{"formula": "amorphous indium zinc oxide with an atomic In:Zn ratio of 1:3", "case": "O atom (bonded to 2 In and 1 Zn; to 2 In and 2 Zn without the defect; 2.58 Å from the defect) at an O vacancy holding two H (charge 0; as two H on metals; the missing O was bonded to 2 In and 2 Zn; nearest metals Zn at 1.9 Å, Zn at 2.3 Å, In at 2.4 Å, In at 2.6 Å and Zn at 2.7 Å)", "xc": "HSE06 on r²SCAN geometries", "remark": "such values missed their lab check; a learned potential made the glass; includes a lasting rearrangement of the glass", "quadrupole coupling C_Q of ¹⁷O [MHz]": 5.08}